First-principles data

CdO (P63mc); SCAN; ΔH_f: -1.17 eV/atom; vs experimental value: CdO (Fm-3m): formation enthalpy -62.35 kcal/mol (298 K)